Calculated properties

## Bi₂Sb (No. 51)
r2SCAN+rVV10 results
magnetization M: 0.00 μ_B/atom